Cd(C4H3O2N2)Cl·H2O (space group P21/c) by r2SCAN+rVV10 -> STH binding energy 0.47 eV, depth of the hole polaron level 1.13 eV
As2 O6 Sr1 (space group P-31m) by DFT (r2SCAN) -> STH binding energy 0.89 eV, depth of the hole polaron level 2.20 eV
BaSn3O4 (space group P-62c) by DFT (r2SCAN) (remark: no self-trapped carrier was found) -> STH binding energy 0.00 eV
aluminum monoselenide (space group R3m) by r2SCAN+rVV10 (remark: no self-trapped carrier was found) -> STH binding energy 0.00 eV
β-germanium diselenide (space group P21/c) by r2SCAN+rVV10 (remark: no self-trapped carrier was found) -> STH binding energy 0.00 eV
O6 Ti2 Zr1 (space group Pbcn) by DFT (r2SCAN) -> STH binding energy 0.571 eV, depth of the hole polaron level 1.62 eV
Ge1 O8 Ti3 (space group P2/m) by DFT (r2SCAN) -> STH binding energy 0.137 eV, depth of the hole polaron level 0.89 eV
C6H6ON2S2 (space group P21/c) by r2SCAN+rVV10 -> STH binding energy 0.324 eV, depth of the hole polaron level 1.15 eV
As3 Mg2 P1 Si2 (space group C2) by DFT (r2SCAN) (remark: no self-trapped carrier was found) -> STH binding energy 0.00 eV
Ba5 O2 Sb2 (space group P4/mmm) by DFT (r2SCAN) (remark: no self-trapped carrier was found) -> STH binding energy 0.00 eV
ilmenite-type magnesium metagermanate by r2SCAN+rVV10 -> STH binding energy 0.799 eV, depth of the hole polaron level 2.14 eV
K6OI4 (space group R-3c) by DFT (r2SCAN) -> STH binding energy 0.642 eV, depth of the hole polaron level 1.39 eV
B1 Nb1 O4 (space group I41/amd) by DFT (r2SCAN) (remark: no self-trapped carrier was found) -> STH binding energy 0.00 eV
strontium tungstate (space group P4/nbm) by r2SCAN+rVV10 -> STH binding energy 0.732 eV, depth of the hole polaron level 2.03 eV
Mg2ZnO3 (space group Immm) by DFT (r2SCAN) -> STH binding energy 0.41 eV, depth of the hole polaron level 1.08 eV, energy level above the VBM of a hole self-trapped on O 0.00 eV
Ag2 Cd1 S2 Se2 Si1 (space group C2) by DFT (r2SCAN) (remark: no self-trapped carrier was found) -> STH binding energy 0.00 eV